Crystal & Space group & System & Theory & Result & experiment \\
\hline
Y4BSeS2 & Imma, #74 & ordered, space group Imma, 62% unlike pairs & DFT-r2SCAN & D_calc 4.948 g/cm^3; average nearest-neighbour interatomic distance 2.753 Å; lattice parameter a 7.845 Å; lattice constant b 11.10 Å; c 7.855 Å & - \\
aluminum tin selenide (Al4SnSe8) & R3m, #160 & - & DFT-r2SCAN & D_calc 4.771 g/cm^3; average nearest-neighbour interatomic distance 2.478 Å; lattice parameter a 7.472 Å; c 18.54 Å; Al-site bond distance averaged over the first neighbor shell 2.563 Å & - \\
Li2SnF6 (lithium hexafluorostannate) & P321, #150 & - & DFT-r2SCAN & D_calc 4.033 g/cm^3; average nearest-neighbour interatomic distance 1.961 Å; lattice parameter a 8.711 Å; c 4.635 Å; mean bond length between the Sn site and its 6 nearest neighbours 1.974 Å & - \\
BAl3N2As2 & Cmm2, #35 & - & DFT-r2SCAN & D_calc 4.074 g/cm^3; average nearest-neighbour interatomic distance 1.875 Å; lattice parameter a 6.122 Å; lattice constant b 7.154 Å; c 5.018 Å; N-site bond distance averaged over the first neighbor shell 1.564 Å & - \\
Au2HgGeS3Se & Cm, #8 & - & DFT-PBEsol & D_calc 7.668 g/cm^3; average nearest-neighbour interatomic distance 2.347 Å; lattice parameter a 8.275 Å; interaxial angle β in the conventional cell 125.7 ° & - \\
cubic potassium niobate & - & uniaxial strain ε = +1% along [001] & DFT-HSE06 & D_calc 4.709 g/cm^3; average nearest-neighbour interatomic distance 2.156 Å; shortest O nearest-neighbour distance 1.987 Å; longest O–X distance (X = first-shell neighbor) 2.010 Å; strain averaged over the two transverse directions -0.165 % & unstrained KNbO3 (cubic perovskite, Pm-3m): density 4.634 g/cm³ (calculated from crystal structure) \\
TaO2 & P-3m1 & - & r2SCAN+D3(BJ) & D_calc 9.463 g/cm^3; average nearest-neighbour interatomic distance 2.066 Å; lattice parameter a 3.028 Å; c 4.706 Å; mean bond length between the O site and its 3 nearest neighbours 2.066 Å & TaO2 (tetragonal, P42/mnm): density 10 g/cm³ (298 K) \\
Cu (copper) & Fm-3m, #225 & - & DFT-PBEsol & D_calc 9.306 g/cm^3; average nearest-neighbour interatomic distance 2.522 Å; lattice parameter a 3.566 Å; mean bond length between the Cu site and its 12 nearest neighbours 2.522 Å & density 8.9 g/cm³ (fcc), a = 3.62 Å (fcc, 300 K) \\
chromium iron telluride (CrFe3Te4) & P-43m, #215 & -2% equibiaxial strain in (001) & DFT-PBEsol & D_calc 6.894 g/cm^3; average nearest-neighbour interatomic distance 2.483 Å; shortest Te nearest-neighbour distance 2.467 Å; longest Te–X distance (X = first-shell neighbor) 2.567 Å; perpendicular strain ε⊥ along the (001) normal 1.539 % & - \\
AgIn3N2Se2 & P-4m2, #115 & - & DFT-r2SCAN & D_calc 6.318 g/cm^3; average nearest-neighbour interatomic distance 2.352 Å; lattice parameter a 3.811 Å; c 11.55 Å; mean bond length between the N site and its 4 nearest neighbours 2.212 Å & - \\
rubidium ytterbium selenide (RbYbSe2) & R-3m, #166 & -1% equibiaxial strain in (0001) & DFT-HSE06 & D_calc 5.925 g/cm^3 & - \\
La2Lu2Ge2O & I4/mmm, #139 & - & DFT-PBEsol & D_calc 8.280 g/cm^3; average nearest-neighbour interatomic distance 2.611 Å; lattice parameter a 4.445 Å; c 16.02 Å; mean bond length between the Lu site and its 2 nearest neighbours 2.222 Å & - \\